Computed values

clean Si0.75Ge0.25(001)-2×1, band of the Si-Si stretch of SiH bonded to two Cl and Si (mixed with the motion of the slab's own bonds; symmetric Si-Cl stretch of Cl bonded to Si; one mode per cell) at the reacting site after the step SiH2Cl2(g) → SiHCl2* + H* (at the two atoms of one dimer (bare Si and bare Si)), in-plane cell area of 2.4 nm² by rev-vdW-DF2 (remark: the product may have lower forms) -> average length of the stretching bonds 2.329 Å
BF3 on Rh(111) by rev-vdW-DF2 (remark: this method missed its lab check) -> Ead (negative = bound) -0.21 eV, formation energy (gas-phase references: HF, BH3, H2) -4.36 eV